Computed values

r2SCAN meta-GGA predicts that Al1 Cu1 Mg1 (space group #74) has an ωp of 5.49 eV, a Fermi velocity vF (rms) of 9.51 ×10⁵ m/s, a ρλ of 16.3 ×10⁻¹⁶ Ω m², a lowest free-carrier plasma energy of 5.41 eV, a maximum plasma frequency of 5.59 eV and a ρλ product along the best axis of 15.8 ×10⁻¹⁶ Ω m². r2SCAN+rVV10 predicts that HgZn3Se4 (space group Pmn21) has a bandgap pressure coefficient αP of 48.8 meV/GPa, a calculated change in band gap per unit volumetric strain of -3.10 eV, a calculated aV (lowest direct gap) of -3.10 eV and an inverse volume compressibility of 63.6 GPa. r2SCAN meta-GGA predicts that Bi1 C2 Na1 O6 (space group #26) has a ΔE(VB1–VB2) of 0.00 eV. r2SCAN+rVV10 predicts that Cs2KGdAt6 (space group Fm-3m) has a Cs 5p orbital occupancy per atom of 6.0, a mean energy of the filled cesium 5p states measured from the valence band edge of -8.08 eV, a K 3p orbital occupancy per atom of 6.0, a mean energy of the filled potassium 3p states measured from the valence band edge of -12.98 eV, a Gd 5d orbital occupancy per atom of 1.8 and a mean energy of the filled gadolinium 5d states measured from the valence band edge of -2.06 eV. r2SCAN meta-GGA predicts that ThCo2GeC (space group Cmcm) has a ρλ along the worst axis of 35.9 ×10⁻¹⁶ Ω m². r2SCAN shifted to the HSE06 gap gives Li2Ba2CeO5 (space group C2/m) a direct absorption onset at α = 1 μm⁻¹ of 4.22 eV, a calculated excess of the optical onset over the energy gap of 0.21 eV, a direct absorption onset at α = 10 μm⁻¹ of 4.83 eV, a 589 nm absorption coefficient due to k-conserving transitions of 0.00 per μm and an ideal PCE at 0.5 μm absorber thickness (direct transitions only) of 0.0 %. r2SCAN meta-GGA gives C1 Rh1 V2 (space group #194) (remark: metallic, and in good metals electrons carry most of the heat) an electronic heat conductivity λe at 300 K by the Wiedemann–Franz–Lorenz law of 31 W m⁻¹ K⁻¹, a B/G of 2.31, a longitudinal acoustic velocity of 7.18 km s⁻¹, a transverse acoustic velocity of 3.76 km s⁻¹, an average elastic wave velocity vm of 4.20 km s⁻¹, a Debye temperature (ΘD) of 557 K and a κ_min of 1.6 W m⁻¹ K⁻¹. r2SCAN meta-GGA predicts that ZrAuZn3 (space group P21/m) has a Zr 4d orbital occupancy per atom of 3.7, a mean energy of the filled zirconium 4d states measured from the Fermi level of -1.92 eV, an Au 5d orbital occupancy per atom of 9.7, a mean energy of the filled gold 5d states measured from the Fermi level of -5.23 eV, a Zn 3d orbital occupancy per atom of 10 and a mean energy of the filled zinc 3d states measured from the Fermi level of -7.65 eV. r2SCAN meta-GGA predicts that Ca2Pt4ZnSb3 (space group P-4m2) has a ratio of absorption cross-section to particle volume for a small sphere suspended in water at wavelengths of 400 to 700 nm of 23 μm²/μm³ and a ratio of absorption cross-section to particle volume for a small sphere suspended in water at wavelengths of 700 to 1350 nm of 7.9 μm²/μm³. r2SCAN meta-GGA gives Eu3 Li1 O4 (space group #62) a ⟨V_Bader⟩(Li) of 2.8 Å3, a ⟨V_Bader⟩(Eu) of 17.1 Å3 and a ⟨V_Bader⟩(O) of 14.9 Å3. r2SCAN+rVV10 predicts that C19H16ClNO3 (space group #4) has a N 2p orbital occupancy per atom of 1.9, a mean energy of the filled nitrogen 2p states measured from the valence band edge of -7.87 eV, a Cl 3p orbital occupancy per atom of 5.1 and a mean energy of the filled chlorine 3p states measured from the valence band edge of -2.93 eV. r2SCAN+rVV10 gives Ni(C2H8N2)(C2O4) (space group #12) an elastic constant C11 of 137 GPa, an elastic constant C12 of 2.6 GPa, an elastic constant C13 of 39.5 GPa, an elastic constant C22 of 56.4 GPa, an elastic constant C23 of 17.6 GPa and an elastic constant C33 of 106 GPa.